DD-RSH-CAM predicts that chalcopyrite CuBSe2 (I-42d) (under 12 GPa pressure) has a calculated VBM–CBM gap of 2.3 eV.

DFT-r2SCAN gives Ni5PdPtCo (P4/mmm) ([110] axis strained uniaxially by -0.5%) a calculated VBM–CBM gap of 0.0 eV.

DFT-PBEsol gives Co3MnHf2 (R-3m) (under biaxial strain of -1.5% in the (0001) plane) (remark: doubtful) a magnetocrystalline anisotropy per atom (positive favours an easy axis over an easy plane) of -0.233 meV per atom and a K_MCA (> 0 for an easy axis) of -2.889 MJ/m³.

vdW-DF3-opt2 gives AuSrP (P63/mmc) a GH of 41.09 GPa, a polycrystalline Young's modulus (Hill) of 102.9 GPa, an elastic tensor component C11 of 158.7 GPa, an elastic tensor component C12 of 61.29 GPa, an elastic tensor component C13 of 32.00 GPa and an elastic tensor component C33 of 90.71 GPa.

optB86b-vdW predicts that Bi4AuPd3Sr2 (P-4m2) has a calculated VBM–CBM gap of 0.0 eV.

DFT-HSE06 gives NiTiO3 (R32) (-4.5% biaxial strain in the (0001) plane, other dimensions held) (remark: not the ground state) a calculated VBM–CBM gap of 2.8 eV.

DFT-PBEsol gives AgPdV2 (P4/mmm) an elastic tensor component C13 of 140.4 GPa, an elastic tensor component C33 of 288.9 GPa, an elastic tensor component C44 of 114.5 GPa and a VRH Poisson's ratio of 0.313.

DFT-r2SCAN predicts that strontium plumbate (SrPbO3) (I4/mcm) (constrained to the SrRuO3 lattice) has an average nearest-neighbor distance of 2.095 Å and an average nearest-neighbor distance at the 6-coordinate Pb site of 2.025 Å.